First-principles data

## Al0.25Ga0.75N with Si3N4 films on its polar faces, Si atom (bonded to 4 N at 1.66 to 1.86 Å; 3.1 Å from the defect's centre; 3.2 Å into the amorphous Si3N4 from the interface at the metal face (0001) of Al0.25Ga0.75N) at an N vacancy (charge +3; 5.3 Å into the amorphous Si3N4 from the interface at the N face (000-1) of Al0.25Ga0.75N) in a stack
HSE results
remark: one small model of the interface; includes a wider rearrangement of the stack; atoms move off their sites
intrinsic-atomic-orbital (IAO) charge of Si (ground state): 1.50 e

## (001)Si/SiO2 structure, Si atom (bonded to 1 H at 1.49 Å and 3 Si at 2.31 to 2.53 Å; 3.9 Å from the defect's centre; 0.9 Å into the Si from the interface) at a regular Si-Si bond with added H (charge -1; 0.3 Å into the amorphous SiO2 from the interface) in a stack
HSE results
remark: one small model of the interface; the passivant doesn't stay bonded at the defect
intrinsic-atomic-orbital (IAO) charge of Si (ground state): -0.01 e

## pseudomorphic Si on Si0.75Ge0.25(001), Si atom (bonded to 1 H at 1.70 Å and 4 Si at 2.35 to 2.54 Å; bonded to the added H; 0.9 Å into the Si from the interface) at interstitial H (charge -1; 1.9 Å into the Si from the interface) in a stack
HSE results
remark: one small model of the interface
intrinsic-atomic-orbital (IAO) charge of Si (ground state): 0.07 e

## HfO2/SiO2/(001) Si heterostructure, Si atom (bonded to 4 O at 1.60 to 1.63 Å; 3.9 Å from the defect's centre; 1.7 Å into the amorphous SiO2 from the SiO2/HfO2 interface nearest the channel's upper face) at interstitial O (charge 0; 1.1 Å into the amorphous SiO2 from the Si/SiO2 interface at the channel's upper face) in a stack
HSE results
remark: one small model of the interface; atoms move off their sites
intrinsic-atomic-orbital (IAO) charge of Si (ground state): 1.80 e

## m-HfO2(001) on a-SiO2, Si atom (bonded to 3 O at 1.65 to 1.66 Å and 1 Si at 2.42 Å; 1.4 Å from the defect's centre; 5.2 Å into the amorphous SiO2 from the interface) at an O vacancy (charge 0; 6.2 Å into the amorphous SiO2 from the interface) in a stack
HSE results
remark: one small model of the interface
intrinsic-atomic-orbital (IAO) charge of Si (ground state): 1.38 e

## coherent epitaxial Si0.5Ge0.5 film on Si(001), Si atom (bonded to 1 H at 1.71 Å and 4 Si at 2.33 to 2.53 Å; bonded to the added H; 6.3 Å into the Si from the interface) at interstitial H (charge -1; 7.3 Å into the Si from the interface) in a stack
HSE results
remark: one small model of the interface
intrinsic-atomic-orbital (IAO) charge of Si (ground state): 0.07 e

## (001)Si/Al2O3 structure, Si atom (bonded to 1 H at 1.59 Å and 3 Si at 2.33 to 2.35 Å; bonded to the added H; 7.0 Å into the Si from the interface) at interstitial H (charge +1; 7.8 Å into the Si from the interface) in a stack
HSE results
remark: one small model of the interface
intrinsic-atomic-orbital (IAO) charge of Si (ground state): 0.23 e

## SiO2-capped Si0.75Ge0.25(001) pseudomorphically strained to silicon, Si atom (bonded to 3 Si at 2.32 to 2.36 Å and 1 Ge at 2.41 Å; 3.8 Å from the defect's centre; 7.7 Å into the Si0.75Ge0.25 from the interface) at a Ge vacancy (charge -2; 7.7 Å into the Si0.75Ge0.25 from the interface) in a stack
HSE results
remark: one small model of the interface; the alloy is an ordered stand-in
intrinsic-atomic-orbital (IAO) charge of Si (ground state): 0.00 e

## (111)Si/Si3N4 structure, Si atom (bonded to 3 N at 1.66 to 1.72 Å; 3.4 Å from the defect's centre; 4.1 Å into the amorphous Si3N4 from the other interface) at an N vacancy (charge +1; 4.2 Å into the amorphous Si3N4 from the interface) in a stack
HSE results
remark: one small model of the interface; atoms move off their sites
intrinsic-atomic-orbital (IAO) charge of Si (ground state): 1.55 e